DFT-r2SCAN run on Σ9 (552)/(-1-12)[1-10] asymmetric tilt grain boundary in bcc Ta (remark: not checked against measurements) finished: work of cleaving the perfect crystal on the boundary's planes = 5.73 J/m²